| compound | symmetry | system | theory | remark | result |
|---|---|---|---|---|---|
| La4Ni3O8 (La-438) | I4/mmm, #139 | - | r2SCAN+U | without scattering by spins | κ_L along a at 300 K (BTE, r2SCAN+U) 6.21 W m⁻¹ K⁻¹; r2SCAN+U phonon thermal conductivity in the b direction at 300 K from the Boltzmann transport equation 6.21 W m⁻¹ K⁻¹; phonon thermal conductivity in the c direction at 300 K from the BTE with r2SCAN+U force constants 3.18 W m⁻¹ K⁻¹; lattice thermal conductivity along the most conductive direction at 300 K (BTE, r2SCAN+U) 6.21 W m⁻¹ K⁻¹; average lattice thermal conductivity of the isotopically pure crystal at 300 K (BTE, r2SCAN+U) 5.22 W m⁻¹ K⁻¹ |
| AgAl3As2Te2 | P-4m2, #115 | - | DFT (r2SCAN) | - | V/N 26.6 Å³ per atom |
| Ti2TcAl | Fm-3m, #225 | - | DFT (r2SCAN) | - | density ρ 5.97 g/cm^3; decomposition energy (negative if stable) 58 meV/atom; cohesive energy E_c 5.32 eV atom⁻¹; total DOS at the Fermi energy 0.35 per eV per atom |
| Hf3Te2 | I4/mmm, #139 | - | r2SCAN+rVV10 | - | net transport spin polarization along the majority-spin direction 0.00 %; root-mean-square Fermi speed ⟨v_F²⟩^(1/2) 4.92 10⁵ m/s; minimum plasma frequency over all directions 1.29 eV; product of bulk resistivity and electron mean free path 26.2 10⁻¹⁶ Ω m²; product of bulk resistivity and mean free path along the most favourable axis 18.5 10⁻¹⁶ Ω m²; resistivity scaling figure of merit ρ_0 × λ (worst axis) 149.8 10⁻¹⁶ Ω m² |
| LiVF3 | R3c, #161 | - | r2SCAN+U | - | largest atomic magnetic moment 2.28 μ_B; saturation magnetic polarisation J_s 0.64 T; energy by which FM order is favored over the best competing order 1 meV per magnetic atom |
| Zn2Si2SbAs3 | C2, #5 | - | r2SCAN+rVV10 | - | net spin moment 0.00 Bohr magnetons per atom |
| Nd3Ga3Al2SnO14 | P321, #150 | - | DD-RSH-CAM | 4f levels left out | calculated smallest vertical gap relative to the band gap E_g, both from DD-RSH-CAM 0.09 eV |
| Bi4Te5S | R-3m | temperature: 600, bands: hse06, carriers: holes, doping: 19 | derived from AMSET without the carriers' screening of phonons (r2SCAN's bands fitted to HSE06's, with spin-orbit coupling), and from the phonons' Boltzmann equation (r2SCAN+rVV10) | - | p-type zT_max at 600 K with κ_lat extrapolated from 300 K 0.49 |
| Tl2Cu2ZrTe4 | C2/m | - | r2SCAN+rVV10 | - | density ρ 7.67 g/cm^3; decomposition energy (negative if stable) 13 meV/atom; cohesive energy E_c 3.73 eV atom⁻¹ |
| Heusler Co2VSi | - | (211) surface | DFT (r2SCAN) | - | work function 4.30 eV |
| La4Sb3S | P2/c, #13 | - | r2SCAN+rVV10 | - | modulus of elasticity in shear 36 GPa; Young's modulus (Y) 90 GPa |
| PbSnS2 | Pmc2_1, #26 | - | AMSET without the carriers' screening of phonons (r2SCAN's bands fitted to HSE06's, with spin-orbit coupling) | - | fraction of hole scattering due to polar phonons in the pure crystal at 600 K 95 %; AMSET peak σS² along the most favorable axis divided by σS² along the least favorable axis at equal p-type doping and 600 K 8.2; AMSET best-axis power factor S²σ at optimal hole doping at 600 K 9.9 μW/(cm K²); AMSET-predicted p-type electrical conductivity at a carrier density of 10¹⁹ cm⁻³ and T = 600 K 38 S/cm; AMSET carrier mobility at a p-type doping level of 10¹⁹ cm⁻³ and T = 600 K 23 cm² V⁻¹ s⁻¹ |
| LiYF4 | I41/a | - | r2SCAN0 | - | net spin moment 0.00 Bohr magnetons per atom |
| In5As3S3 | Pmm2, #25 | (100) surface | r2SCAN+rVV10 | - | surface energy 0.60 J/m² |
| LiMo2O4 | Imma, #74 | - | r2SCAN+U | - | largest atomic magnetic moment 1.68 μ_B; saturation magnetic polarisation J_s 0.00 T; energy by which FM order is favored over the best competing order -104 meV per magnetic atom |
| LuWN2 | Pnma, #62 | - | r2SCAN+rVV10 | without scattering by electrons; metallic, and in good metals electrons carry most of the heat; the lattice part leaves out scattering by electrons, so may be too high | κ_lat along the a axis at 300 K from the phonon Boltzmann equation in r2SCAN 22.21 W m⁻¹ K⁻¹; component of the lattice thermal conductivity tensor along b at 300 K (DFT-r2SCAN, BTE) 35.35 W m⁻¹ K⁻¹; κ_L along c at 300 K (r2SCAN-BTE) 21.10 W m⁻¹ K⁻¹; isotopically pure average lattice thermal conductivity at 300 K (r2SCAN, BTE) 26.79 W m⁻¹ K⁻¹; largest eigenvalue of κ_lat (r2SCAN, phonon BTE, T = 300 K) 35.35 W m⁻¹ K⁻¹ |